Calculated properties

[PET-OMat-S (machine-learned potential)] monoclinic AuCoNi2Se8 (C2/m): lowest optical phonon at the zone centre (negative if imaginary) = 72.14 cm⁻¹
[GGA-PBEsol] cubic Pt7Si (Fm-3m): lowest optical phonon at the zone centre (negative if imaginary) = -105.2 cm⁻¹